| Formula | Space group | System | Method | Remark | Result |
|---|---|---|---|---|---|
| diamond cubic Si | Fd-3m | Te on Si's site next to Te on Si's site, net spin 1 μB at charge +1 and 0 μB at charge 0 | DFT (r2SCAN) | depends on the cell's size; such values missed their lab check | spectral width of the emission at T = 0 K (e⁻ capture, initial q = +1) 0.03 eV; emission FWHM at 0 K for hole capture in charge state 0 0.03 eV |
| hafnium zirconium oxide HfZrO4 | Pc | V_O–V_O pair, on the O site with 2 Hf + 2 Zr neighbours at a mean 2.19 Å and the O site with 2 Hf + 2 Zr neighbours at a mean 2.19 Å, net spin 0 μB at charge 0 and 1 μB at charge -1, metastable configuration at charge 0 | HISS | one charge is never the lowest (negative U); the host also self-traps holes; such values missed their lab check | emission FWHM at 0 K for hole capture in charge state -1 0.47 eV |
| wurtzite AlN | P63mc | Re_Al, net spin moment: 0 μB for charge +4, 1 μB for charge +3 | DD-r2SCAN | an unsure charge correction; such values missed their lab check | spectral width of the emission at T = 0 K (e⁻ capture, initial q = +4) 0.56 eV |
| zinc-blende GaAs | F-43m | interstitial Fe, net spin 4 μB at charge +2 and 3 μB at charge +1, in a metastable form at charge +1 | HISS | such values missed their lab check | spectral width of the emission at T = 0 K (e⁻ capture, initial q = +2) 0.13 eV; emission FWHM at 0 K for hole capture in charge state +1 0.12 eV |
| monoclinic ZrO2 | P21/c | Mn_Zr, net spin moment: 4 μB for charge -1, 5 μB for charge -2 | hybrid DFT (HSE06) | such values missed their lab check | spectral width of the emission at T = 0 K (e⁻ capture, initial q = -1) 0.66 eV |
| wurtzite GaN | P63mc | P on N's site next to a vacancy of N, net spin 0 μB at charge +3 and 1 μB at charge +2 | HISS | one charge is never the lowest (negative U); such values missed their lab check | spectral width of the emission at T = 0 K (e⁻ capture, initial q = +3) 0.40 eV |
| baddeleyite-type HfO2 | - | H_i–W_Hf pair, net spin moment: 1 μB for charge +2, 2 μB for charge +1, metastable defect configuration for charge +1 | DFT (r2SCAN) | the spin is unsure; the pair isn't bound at some charges; the host also self-traps holes; such values missed their lab check | emission FWHM at 0 K for hole capture in charge state +1 0.52 eV |
| 4H-SiC | - | Zn_Si, at the h site of Si, total magnetic moment 1 μ_B for q = -1 and 0 μ_B for q = -2 | DD-r2SCAN | such values missed their lab check | spectral width of the emission at T = 0 K (e⁻ capture, initial q = -1) 0.40 eV; emission FWHM at 0 K for hole capture in charge state -2 0.34 eV |
| cubic magnesium oxide MgO | Fm-3m | Hg_Mg, net spin moment: 2 μB for charge +2, 1 μB for charge +1 | HISS | such values missed their lab check | spectral width of the emission at T = 0 K (e⁻ capture, initial q = +2) 0.69 eV |
| hexagonal La2O3 | P-3m1 | C on O's site, net spin 0 μB at charge +4 and 1 μB at charge +3, in a metastable form at charge +3 | hybrid DFT (HSE06) | it has rearranged away from the named sites; one charge is never the lowest (negative U); an unsure charge correction; such values missed their lab check | spectral width of the emission at T = 0 K (e⁻ capture, initial q = +4) 0.43 eV |
| cubic Y2O3 | Ia-3 | Zr_Y, on Y bonded to 6 O at 2.28 Å on average, magnetization 0 μB per cell at charge +1 and 1 μB per cell at charge 0, not the lowest-energy form at charge +1 | DD-r2SCAN | the host also self-traps holes; such values missed their lab check | emission FWHM at 0 K for hole capture in charge state 0 0.59 eV |
| alpha-Al2O3 | R-3c | Ta_Al, net spin moment: 2 μB for charge 0, 3 μB for charge -1 | DFT (r2SCAN) | such values missed their lab check | emission FWHM at 0 K for hole capture in charge state -1 0.73 eV |